Calculated properties

trilithium nitride [P6/mmm] was studied in r2SCAN meta-GGA, where its ΔH_f equals -0.45 eV/atom. When it is measured, the formation enthalpy is -164.56 kJ/mol (298 K).
Within r2SCAN meta-GGA, ScNi3 [Cmcm] is found to have a ΔH_f of -0.38 eV/atom.